DFT results

Task: estimate the PET-OMat-S (machine-learned potential) result for orthorhombic Fe₃CoNi₂Zn₂N₂ (Fmmm) (remark: doubtful: the cell and its end members may not have kept one structure).
Answer: mixing energy relative to Fe₂NiZnN and Co₂NiZnN in the P4/mmm structure 1.034 meV per atom